formula & symmetry & system & method & remark & total (electronic + ionic) dielectric constant & experiment \\
\hline
GaAl2BP4 & R3m & -2.4% biaxial strain in the (0001) plane & PBEsol & doubtful & 11.2 & - \\
rhombohedral Cs4ZnP2 & R-3m & - & PBEsol & doubtful & 9.5 & - \\
trigonal CsLiTeCl6 & P312 & - & PBEsol & - & 8.4 & - \\
orthorhombic Mg3Hf2TiIr3Ga3 & Imm2 & +3.6% biaxial strain in the (001) plane & r2SCAN & - & 36.8 & - \\
KLuO2 & P63/mmc & - & LDA & - & 13.6 & - \\
Sb2O5 & Fdd2 & -1% biaxial strain in the (001) plane & r2SCAN & - & 8.7 & Sb2O5 (phase not stated): static permittivity = 20 (anodic passive film on the metal) \\
monoclinic BeAlSiPN2 & Cc & - & PBEsol & - & 12.2 & - \\
tetragonal K2Na2SeTe & P4mm & - & PBEsol & - & 9.4 & - \\